monoclinic Mg3Se2S(101) surface [Cc, #9] by r²SCAN+rVV10 => specific surface energy 0.68 J m⁻²
monoclinic Ru2GeP [P2_1/m, #11], spin-orbit: if heavy by linear response in r²SCAN => electron-phonon coupling strength 0.27
tetragonal intermetallic Ti5Re4Cu [P4/mmm, #123] by r²SCAN, with independent particles => film extinction coefficient at 365 nm 2.79, Re(ñ) of the film at 365 nm 3.78
cubic Zr3CdO (zirconium cadmium oxide) [Pm-3m, #221] by r2SCAN meta-GGA => second-largest principal plasma energy ħω_p as a fraction of the largest 1, flat-surface absorptance averaged over the solar spectrum 44 %, visible light transmittance of a film 200 nm thick 0.00 %, localised surface plasmon Q factor (−ε1/ε2) for 555 nm light 0.00, optical reflectivity at a wavelength of 555 nm 48 %, variation of reflectance R with polarisation at 555 nm 0 points
hexagonal MoN2 (molybdenum nitride) [P-6m2, #187] by r2SCAN meta-GGA => calculated density 7.26 g/cc, energy above the convex hull of competing phases 41 meV per atom, cohesive energy per atom 5.47 eV per atom
trigonal SnLaSbO6 [P312, #149] by HSE06 hybrid DFT => enthalpy of formation -2.20 eV per atom
rhombohedral Sr6YRhB6O18 [R-3, #148] by HSE06 hybrid DFT => calculated band gap Eg 4.49 eV
orthorhombic intermetallic Ca2Ni2Zn(001) surface [Immm, #71], no spin by r2SCAN meta-GGA => E_vac − EF 2.29 eV
triclinic SrBiVO5 (strontium bismuth vanadium oxide) [P-1, #2] by r²SCAN with the gap of HSE06, with independent particles => film extinction coefficient at 365 nm 0.00, Re(ñ) of the film at 365 nm 2.25
Al4Se3S [P63mc] by r²SCAN+rVV10 => calculated minimum direct band gap 2.67 eV
monoclinic Ti8C3N4 [C2/m, #12] by r²SCAN+rVV10 => second-largest principal plasma energy ħω_p as a fraction of the largest 0.93, flat-surface absorptance averaged over the solar spectrum 45 %, visible light transmittance of a film 10 nm thick 33 %, localised surface plasmon Q factor (−ε1/ε2) for 1064 nm light 0.25, optical reflectivity at a wavelength of 1064 nm 64 %, variation of reflectance R with polarisation at 1064 nm 5 points
hexagonal LuZn3N3 (lutetium zinc nitride) [P6_3/mmc, #194] by HSE06 hybrid DFT => magnetic moment 0.00 μB per atom